Computed values

ZrNb₂W in #123 was studied in DFT (r2SCAN), where its imaginary dielectric function ε2 (interband only) at 0.5 eV equals 95, its imaginary dielectric function ε2 (interband only) at 0.75 eV equals 41, its imaginary dielectric function ε2 (interband only) at 1 eV equals 27, its imaginary dielectric function ε2 (interband only) at 1.25 eV equals 26, its imaginary dielectric function ε2 (interband only) at 1.5 eV equals 31 and its imaginary dielectric function ε2 (interband only) at 2 eV equals 24.
Within DFT (r2SCAN), NbAs in P-6m2 is found to have an imaginary dielectric function ε2 (interband only) at 0.5 eV of 18, an imaginary dielectric function ε2 (interband only) at 0.75 eV of 21, an imaginary dielectric function ε2 (interband only) at 1 eV of 21, an imaginary dielectric function ε2 (interband only) at 1.25 eV of 22, an imaginary dielectric function ε2 (interband only) at 1.5 eV of 28 and an imaginary dielectric function ε2 (interband only) at 2 eV of 23.
Ba₂PdGe₆ in #164 was studied in DFT (r2SCAN), where its imaginary dielectric function ε2 (interband only) at 0.5 eV equals 18, its imaginary dielectric function ε2 (interband only) at 0.75 eV equals 21, its imaginary dielectric function ε2 (interband only) at 1 eV equals 24, its imaginary dielectric function ε2 (interband only) at 1.25 eV equals 24, its imaginary dielectric function ε2 (interband only) at 1.5 eV equals 27 and its imaginary dielectric function ε2 (interband only) at 2 eV equals 18.
Within DFT (r2SCAN), Mg₂NiIn in #123 is found to have an imaginary dielectric function ε2 (interband only) at 0.5 eV of 65, an imaginary dielectric function ε2 (interband only) at 0.75 eV of 88, an imaginary dielectric function ε2 (interband only) at 1 eV of 41, an imaginary dielectric function ε2 (interband only) at 1.25 eV of 30, an imaginary dielectric function ε2 (interband only) at 1.5 eV of 26 and an imaginary dielectric function ε2 (interband only) at 2 eV of 18.
Mn₂Co₂IrPtGa₂ in #115 was studied in DFT (r2SCAN), where its imaginary dielectric function ε2 (interband only) at 0.5 eV equals 38, its imaginary dielectric function ε2 (interband only) at 0.75 eV equals 22, its imaginary dielectric function ε2 (interband only) at 1 eV equals 15, its imaginary dielectric function ε2 (interband only) at 1.25 eV equals 13, its imaginary dielectric function ε2 (interband only) at 1.5 eV equals 14 and its imaginary dielectric function ε2 (interband only) at 2 eV equals 14.
Within DFT (r2SCAN), Hf₃RuAl₃Si₂ in #189 is found to have an imaginary dielectric function ε2 (interband only) at 0.5 eV of 51, an imaginary dielectric function ε2 (interband only) at 0.75 eV of 35, an imaginary dielectric function ε2 (interband only) at 1 eV of 34, an imaginary dielectric function ε2 (interband only) at 1.25 eV of 26, an imaginary dielectric function ε2 (interband only) at 1.5 eV of 19 and an imaginary dielectric function ε2 (interband only) at 2 eV of 26.
Within DFT (r2SCAN), LaBi₂RuO₈ in #65 is found to have an imaginary dielectric function ε2 (interband only) at 3 eV of 2.9 and an imaginary dielectric function ε2 (interband only) at 5 eV of 5.1.
HfVIr in #74 was studied in DFT (r2SCAN), where its imaginary dielectric function ε2 (interband only) at 3 eV equals 20 and its imaginary dielectric function ε2 (interband only) at 5 eV equals 11.
Within DFT (r2SCAN), Y₂PdSn₃ in #8 is found to have an imaginary dielectric function ε2 (interband only) at 3 eV of 15 and an imaginary dielectric function ε2 (interband only) at 5 eV of 8.2.
YScCu3 in Cmcm was studied in DFT (r2SCAN), where its imaginary dielectric function ε2 (interband only) at 0.5 eV equals 105, its imaginary dielectric function ε2 (interband only) at 0.75 eV equals 71, its imaginary dielectric function ε2 (interband only) at 1 eV equals 51, its imaginary dielectric function ε2 (interband only) at 1.25 eV equals 31, its imaginary dielectric function ε2 (interband only) at 1.5 eV equals 19 and its imaginary dielectric function ε2 (interband only) at 2 eV equals 8.6.
HfZr2TiN in P4/mmm was studied in DFT (r2SCAN), where its imaginary dielectric function ε2 (interband only) at 0.5 eV equals 55, its imaginary dielectric function ε2 (interband only) at 0.75 eV equals 55, its imaginary dielectric function ε2 (interband only) at 1 eV equals 38, its imaginary dielectric function ε2 (interband only) at 1.25 eV equals 32, its imaginary dielectric function ε2 (interband only) at 1.5 eV equals 24 and its imaginary dielectric function ε2 (interband only) at 2 eV equals 16.
YbPtIn₂ in #63 was studied in DFT (r2SCAN), where its imaginary dielectric function ε2 (interband only) at 0.5 eV equals 108, its imaginary dielectric function ε2 (interband only) at 0.75 eV equals 47, its imaginary dielectric function ε2 (interband only) at 1 eV equals 22, its imaginary dielectric function ε2 (interband only) at 1.25 eV equals 20, its imaginary dielectric function ε2 (interband only) at 1.5 eV equals 22 and its imaginary dielectric function ε2 (interband only) at 2 eV equals 15.
Within DFT (r2SCAN), TaNbRu in #156 is found to have an imaginary dielectric function ε2 (interband only) at 3 eV of 24 and an imaginary dielectric function ε2 (interband only) at 5 eV of 16.
La5As4Se in Immm was studied in r2SCAN+rVV10, where its imaginary dielectric function ε2 (interband only) at 3 eV equals 7.4 and its imaginary dielectric function ε2 (interband only) at 5 eV equals 7.3.
Within r2SCAN+rVV10, CuBi2 in C2/m is found to have an imaginary dielectric function ε2 (interband only) at 0.5 eV of 83, an imaginary dielectric function ε2 (interband only) at 0.75 eV of 73, an imaginary dielectric function ε2 (interband only) at 1 eV of 51, an imaginary dielectric function ε2 (interband only) at 1.25 eV of 42, an imaginary dielectric function ε2 (interband only) at 1.5 eV of 42 and an imaginary dielectric function ε2 (interband only) at 2 eV of 31.
Within r2SCAN+rVV10, BaMgAgSb₂ in #119 is found to have an imaginary dielectric function ε2 (interband only) at 3 eV of 13 and an imaginary dielectric function ε2 (interband only) at 5 eV of 7.6.
Within DFT (r2SCAN), Rh₂In₅ in #12 is found to have an imaginary dielectric function ε2 (interband only) at 3 eV of 16 and an imaginary dielectric function ε2 (interband only) at 5 eV of 8.5.
PrGa6 in P4/nbm was studied in DFT (r2SCAN), where its imaginary dielectric function ε2 (interband only) at 0.5 eV equals 31, its imaginary dielectric function ε2 (interband only) at 0.75 eV equals 37, its imaginary dielectric function ε2 (interband only) at 1 eV equals 40, its imaginary dielectric function ε2 (interband only) at 1.25 eV equals 46, its imaginary dielectric function ε2 (interband only) at 1.5 eV equals 41 and its imaginary dielectric function ε2 (interband only) at 2 eV equals 36.
Ag₃Zn₂Al₆ in #166 was studied in DFT (r2SCAN), where its imaginary dielectric function ε2 (interband only) at 0.5 eV equals 182, its imaginary dielectric function ε2 (interband only) at 0.75 eV equals 78, its imaginary dielectric function ε2 (interband only) at 1 eV equals 69, its imaginary dielectric function ε2 (interband only) at 1.25 eV equals 62, its imaginary dielectric function ε2 (interband only) at 1.5 eV equals 39 and its imaginary dielectric function ε2 (interband only) at 2 eV equals 21.
Within DFT (r2SCAN), Y₆BSe₅ in #12 is found to have an imaginary dielectric function ε2 (interband only) at 0.5 eV of 11, an imaginary dielectric function ε2 (interband only) at 0.75 eV of 5.1, an imaginary dielectric function ε2 (interband only) at 1 eV of 5.9, an imaginary dielectric function ε2 (interband only) at 1.25 eV of 3.9, an imaginary dielectric function ε2 (interband only) at 1.5 eV of 3.0 and an imaginary dielectric function ε2 (interband only) at 2 eV of 5.2.
Within DFT (r2SCAN), Ta₃Nb₄W₄ in #12 is found to have an imaginary dielectric function ε2 (interband only) at 3 eV of 20 and an imaginary dielectric function ε2 (interband only) at 5 eV of 21.
ScTiGa₆ in #123 was studied in DFT (r2SCAN), where its imaginary dielectric function ε2 (interband only) at 0.5 eV equals 78, its imaginary dielectric function ε2 (interband only) at 0.75 eV equals 44, its imaginary dielectric function ε2 (interband only) at 1 eV equals 29, its imaginary dielectric function ε2 (interband only) at 1.25 eV equals 20, its imaginary dielectric function ε2 (interband only) at 1.5 eV equals 23 and its imaginary dielectric function ε2 (interband only) at 2 eV equals 32.
CoNi₆Zn in #123 was studied in DFT (r2SCAN), where its imaginary dielectric function ε2 (interband only) at 3 eV equals 11 and its imaginary dielectric function ε2 (interband only) at 5 eV equals 4.8.
Within DFT (r2SCAN), YbFe₄Al₈ in #139 is found to have an imaginary dielectric function ε2 (interband only) at 3 eV of 16 and an imaginary dielectric function ε2 (interband only) at 5 eV of 12.
Within DFT (r2SCAN), TiVAu in #129 is found to have an imaginary dielectric function ε2 (interband only) at 0.5 eV of 49, an imaginary dielectric function ε2 (interband only) at 0.75 eV of 31, an imaginary dielectric function ε2 (interband only) at 1 eV of 20, an imaginary dielectric function ε2 (interband only) at 1.25 eV of 23, an imaginary dielectric function ε2 (interband only) at 1.5 eV of 25 and an imaginary dielectric function ε2 (interband only) at 2 eV of 25.
La₆SbAs₅ in #12 was studied in r2SCAN+rVV10, where its imaginary dielectric function ε2 (interband only) at 0.5 eV equals 9.3, its imaginary dielectric function ε2 (interband only) at 0.75 eV equals 10, its imaginary dielectric function ε2 (interband only) at 1 eV equals 9.7, its imaginary dielectric function ε2 (interband only) at 1.25 eV equals 9.2, its imaginary dielectric function ε2 (interband only) at 1.5 eV equals 9.0 and its imaginary dielectric function ε2 (interband only) at 2 eV equals 8.3.
Pu₃Pb in #221 was studied in DFT (r2SCAN), where its imaginary dielectric function ε2 (interband only) at 3 eV equals 15 and its imaginary dielectric function ε2 (interband only) at 5 eV equals 8.7.
MoNi₅Cu₂ in #139 was studied in DFT (r2SCAN), where its imaginary dielectric function ε2 (interband only) at 3 eV equals 17 and its imaginary dielectric function ε2 (interband only) at 5 eV equals 6.0.
W5RuIr6 in Immm was studied in DFT (r2SCAN), where its imaginary dielectric function ε2 (interband only) at 3 eV equals 26 and its imaginary dielectric function ε2 (interband only) at 5 eV equals 14.
La₆RhP₂S₃ in #12 was studied in r2SCAN+rVV10, where its imaginary dielectric function ε2 (interband only) at 0.5 eV equals 41, its imaginary dielectric function ε2 (interband only) at 0.75 eV equals 25, its imaginary dielectric function ε2 (interband only) at 1 eV equals 15, its imaginary dielectric function ε2 (interband only) at 1.25 eV equals 8.0, its imaginary dielectric function ε2 (interband only) at 1.5 eV equals 3.4 and its imaginary dielectric function ε2 (interband only) at 2 eV equals 4.7.
Within DFT (r2SCAN), BaPtIn₅ in #123 is found to have an imaginary dielectric function ε2 (interband only) at 0.5 eV of 40, an imaginary dielectric function ε2 (interband only) at 0.75 eV of 36, an imaginary dielectric function ε2 (interband only) at 1 eV of 44, an imaginary dielectric function ε2 (interband only) at 1.25 eV of 44, an imaginary dielectric function ε2 (interband only) at 1.5 eV of 36 and an imaginary dielectric function ε2 (interband only) at 2 eV of 18.
Within r2SCAN+rVV10, Hg₂UCl₅ in #139 is found to have an imaginary dielectric function ε2 (interband only) at 0.5 eV of 0.20, an imaginary dielectric function ε2 (interband only) at 0.75 eV of 0.03, an imaginary dielectric function ε2 (interband only) at 1 eV of 0.42, an imaginary dielectric function ε2 (interband only) at 1.25 eV of 0.28, an imaginary dielectric function ε2 (interband only) at 1.5 eV of 0.13 and an imaginary dielectric function ε2 (interband only) at 2 eV of 0.07.